Q: What does r2SCAN+D3(BJ)-ATM give for orthorhombic MoKCs2Br3F3 (Fmm2) (remark: doubtful: the cell and its end members may not have kept one structure)?
A: The energy of mixing from Cs2KMoBr6 and Cs2KMoF6 in the Fm-3m structure is 60.54 meV/atom.